{"formula": "PdPtSe2Te2", "case": "2D sheet", "xc": "DFT-PBEsol", "remark": "doubtful", "electron affinity [eV]": 3.8}
{"formula": "Cd2MgSe3", "sg": "I-4m2", "case": "(100) surface, 6.4 Å film", "xc": "HSE06@PBE", "electron affinity [eV]": 3.7}
{"formula": "ordered Sn0.5Si0.5O2", "sg": "Cmmm", "case": "(010) face, 9.7 Å slab", "xc": "DFT-PBEsol", "electron affinity [eV]": 5.7}
{"formula": "Pb2SSe", "sg": "R-3m", "case": "(11-20) surface, 4.3 Å film", "xc": "HSE03", "electron affinity [eV]": 3.1}
{"formula": "Al2CS", "sg": "R3m", "case": "(11-20) face, 10.4 Å slab", "xc": "DFT-PBE", "electron affinity [eV]": 3.8}
{"formula": "NaBiSe2", "sg": "R3m", "case": "(11-20) surface, 9.8 Å film", "xc": "DFT-PBEsol", "electron affinity [eV]": 3.9}
{"formula": "alpha-tin monoxide", "case": "2D sheet, N = 2 layers", "xc": "PBE+D3(BJ)", "electron affinity [eV]": 3.5, "expt.": "SnO (P4/nmm): electron affinity = 3.8 eV (printed film about 4 nm thick, UPS)"}
{"formula": "Cu2InAlO4", "sg": "C2/m", "case": "(010) surface, 7.5 Å film", "xc": "DFT (LDA)", "electron affinity [eV]": 4.5}
{"formula": "bismuth selenide", "sg": "Pnma", "case": "(100) face, 5.8 Å slab", "xc": "DFT-HSE06", "electron affinity [eV]": 4.2}
{"formula": "AlC2V", "sg": "P6_3mc", "case": "(10-10) face, 8.5 Å slab", "xc": "DFT-PBEsol", "electron affinity [eV]": 5.1}
{"formula": "Cu3InO2", "sg": "P2", "case": "(100) face, 4.6 Å slab", "xc": "DFT-PBE", "electron affinity [eV]": 3.5}
{"formula": "ordered ScIn0.5Ga0.5O3", "sg": "P-3m1", "case": "(10-10) face, 11.7 Å slab", "xc": "DFT-PBEsol", "electron affinity [eV]": 3.4}
{"formula": "ordered In0.5Ga0.5Se0.5Te0.5", "sg": "Cm", "case": "2D sheet, 1-layer-thick film", "xc": "r2SCAN+D3(BJ)", "remark": "doubtful", "electron affinity [eV]": 4.0}
{"formula": "silver aluminum sulfide", "sg": "P3m1", "case": "(11-20) face, 15.7 Å slab", "xc": "DFT-PBEsol", "electron affinity [eV]": 4.3}
{"formula": "BiSbSeTe2", "sg": "P21/m", "case": "sheet, 2 layers", "xc": "PBE+D3(BJ)", "electron affinity [eV]": 4.5}
{"formula": "ordered Si0.5Sn0.5", "sg": "P6_3mc", "case": "(10-10) face, d_slab = 3.7 Å, hydrogen termination", "xc": "DFT-r2SCAN", "electron affinity [eV]": 3.3}